Calculated properties

- AlSb [F-43m], Si on Sb's site, charge -1, no free-carrier scattering, 1e20 defects/cm³: r2SCAN + T-matrix and Boltzmann transport (remark: this method missed its lab check on dopants that give free carriers; the defect's scattering is probably a little low) average inverse relaxation time for phonon-defect scattering at 0.5 THz 0.040 ns⁻¹, average inverse relaxation time for phonon-defect scattering at 1 THz 0.70 ns⁻¹, average inverse relaxation time for phonon-defect scattering at 1.5 THz 4.6 ns⁻¹, average inverse relaxation time for phonon-defect scattering at 2 THz 18 ns⁻¹, average inverse relaxation time for phonon-defect scattering at 3 THz 77 ns⁻¹
- ZnInGaO4 [R3m], Pt on In's site, ordered model, charge +1, no free-carrier scattering, 1e20 defects/cm³: r2SCAN + T-matrix and Boltzmann transport (remark: this method missed its lab check on dopants that give free carriers; the defect's scattering is probably a little low; the real, disordered material conducts heat much less well) average inverse relaxation time for phonon-defect scattering at 0.5 THz 0.014 ns⁻¹, average inverse relaxation time for phonon-defect scattering at 1 THz 0.20 ns⁻¹, average inverse relaxation time for phonon-defect scattering at 1.5 THz 1.0 ns⁻¹, average inverse relaxation time for phonon-defect scattering at 2 THz 3.4 ns⁻¹, average inverse relaxation time for phonon-defect scattering at 3 THz 39 ns⁻¹, average inverse relaxation time for phonon-defect scattering at 4 THz 28 ns⁻¹
- beta-N4Si3, H interstitial defect, q = +1, n_def = 1 × 10²⁰ cm⁻³, no scattering by free carriers: HSE06 (partly with r2SCAN force constants) + T-matrix and Boltzmann transport (remark: the same calculation in r2SCAN missed its lab check on dopants that give free carriers; the defect's scattering is probably a little low; this method makes the pure crystal's conductivity far too high) average inverse relaxation time for phonon-defect scattering at 2 THz 0.071 ns⁻¹, average inverse relaxation time for phonon-defect scattering at 3 THz 0.45 ns⁻¹, average inverse relaxation time for phonon-defect scattering at 4 THz 1.4 ns⁻¹, average inverse relaxation time for phonon-defect scattering at 6 THz 9.3 ns⁻¹, average inverse relaxation time for phonon-defect scattering at 8 THz 15 ns⁻¹, average inverse relaxation time for phonon-defect scattering at 12 THz 36 ns⁻¹
- ZB AsGa, Fe interstitial defect, defect charge +1, spin moment 3 μB, concentration 1·10²⁰ cm⁻³, neglecting scattering by free electrons and holes: r2SCAN + T-matrix and Boltzmann transport (remark: this method missed its lab check on dopants that give free carriers; the defect's scattering is probably a little low; leaves out scattering by the defect's spin or reorientation) average inverse relaxation time for phonon-defect scattering at 0.5 THz 0.065 ns⁻¹, average inverse relaxation time for phonon-defect scattering at 1 THz 2.6 ns⁻¹, average inverse relaxation time for phonon-defect scattering at 1.5 THz 140 ns⁻¹, average inverse relaxation time for phonon-defect scattering at 2 THz 48 ns⁻¹, average inverse relaxation time for phonon-defect scattering at 3 THz 49 ns⁻¹, average inverse relaxation time for phonon-defect scattering at 4 THz 19 ns⁻¹